Within transition-state theory on optB88-vdW//r2SCAN+rVV10 (no better than guessing on published processes), the initial uptake of bis(ethylbenzene)molybdenum after the inhibitor bis(dimethylamino)dimethylsilane (100 Pa; a full layer wherever it stays) on bare Mo(110) surface versus an amorphous Si₃N₄ surface with 4.3 NH₂ per nm² and 4.3 NH per nm² (under 10 Pa of precursor) (remark: r2SCAN+rVV10 missed its lab check on sticking probabilities; first steps on ideal surfaces, not a film's selectivity; one patch of a glass that a learned potential made; the slab has a lower form; this approach missed its lab check on selectivity; uptake on Mo(110) may be too high; uptake on Si3N4 is rough) is found to have a log10 of the uptake rate ratio of Mo(110) to Si₃N₄ at 150 °C of 5.5, a log10 of the uptake rate ratio of Mo(110) to Si₃N₄ at 250 °C of 4.6 and a log10 of the uptake rate ratio of Mo(110) to Si₃N₄ at 350 °C of 4.0.